high-temperature Ru2Ge3 by RPBE => computed smallest valence-to-conduction band separation at the same k-point 0.37 eV; vs observed: band gap 0.34 eV (high-temperature, thermal gap)